Computed values

Task: estimate the r2SCAN meta-GGA result for Tl4BeAl4Si2S13 [I-4c2].
Answer: bulk modulus 17 GPa

Task: estimate the r²SCAN+rVV10 result for CsSi3P2 [Amm2].
Answer: density 2.90 g/cm³, energy above competing phases 83 meV/atom and cohesive energy 4.00 eV/atom

Q: What does r²SCAN+rVV10 give for SnTe2 [Pnnm]?
A: The volume is 34.8 Å³ per atom.

Task: estimate the r²SCAN+rVV10 result for Bi8PdO8Br12 [C2/m].
Answer: formation energy -1.07 eV per atom

Q: What does r2SCAN meta-GGA give for KHf2N3 [P-3m1]?
A: The density is 8.75 g/cm³ and the cohesive energy is 6.27 eV/atom.

Task: estimate the r2SCAN meta-GGA result for Zr3Ru2Pb2 [I4/mmm].
Answer: formation energy -0.38 eV per atom

Task: estimate the HSE06 hybrid DFT result for Mg2SbCl [I-42d].
Answer: calculated least direct gap 1.89 eV and calculated band gap with spin-orbit coupling 1.56 eV

Task: estimate the DFT (PBEsol) result for KHfTa2N4 [P-3m1].
Answer: shear modulus 122 GPa and Young's modulus 303 GPa

Q: What does r2SCAN meta-GGA give for a (210)-oriented Ta3Ru8Al3Sn2 surface [Pm-3m]?
A: The surface energy is 2.70 J/m².

Task: estimate the r2SCAN meta-GGA result for Ti2Pd5 [C2/c].
Answer: bulk modulus 174 GPa

Task: estimate the r²SCAN+rVV10 result for ordered Ta7Te3.5Se9.5 [R3].
Answer: net magnetic moment 0.00 μB per atom

Task: estimate the r²SCAN+rVV10 result for GdFeIn12Se21 [P1].
Answer: density 5.85 g/cm³, energy above competing phases 37 meV/atom and cohesive energy 3.51 eV/atom

Task: estimate the r2SCAN meta-GGA result for a (20-1)-oriented Cu3Si2AsSe4 surface [Cm].
Answer: surface energy 0.33 J/m²

Q: What does r²SCAN+rVV10 give for CsPS4 [C2221]?
A: The volume is 29.1 Å³ per atom.

Q: What does r2SCAN meta-GGA give for Hf4Pt2In5 [P2/m]?
A: The net magnetic moment is 0.00 μB per atom.

Q: What does rev-vdW-DF2 give for YBiSeS2 [R3m]?
A: The net magnetic moment is 0.00 μB per atom.

Task: estimate the r²SCAN+U result for TaWO5 [C2/c].
Answer: largest atomic moment 0.41 μB, magnetisation 0.00 T and lead of parallel spins over the best other order -6 meV per magnetic atom

Task: estimate the r2SCAN meta-GGA result for V_Mn (q = 0) in MnNi3Al4 [R-3m].
Answer: change of the net moment by a vacancy 3.84 μB

Q: What does r2SCAN meta-GGA give for BaZrP2 [P63/mmc] (remark: with most of the surface rearranged)?
A: The elongation of the equilibrium shape is 1.53, the flatness of the equilibrium shape is 1, the share of the equilibrium shape on its main form of face is 97 %, the mean surface energy of the equilibrium shape is 0.62 J/m², the formation energy of a 5 nm particle is -1.235 eV per atom and the sphericity of the equilibrium shape is 0.88.

Q: What does HSE06 hybrid DFT give for Zn11Ga6Ti6O32 [R-3m]?
A: The calculated band gap is 3.85 eV.

Task: estimate the HSE06 hybrid DFT result for Ca2ZnHfO5 [Pnma].
Answer: calculated band gap 5.04 eV

Q: What does HSE06 hybrid DFT give for ordered BaZr0.5Ti0.5O3 [Fm-3m]?
A: The net magnetic moment is 0.00 μB per atom.

Q: What does r2SCAN meta-GGA give for chalcopyrite AgAlSe2 [I-42d]?
A: The net magnetic moment is 0.00 μB per atom.

Task: estimate the r2SCAN meta-GGA result for Zn2ScSbO6 [R3].
Answer: shear modulus 84 GPa and Young's modulus 219 GPa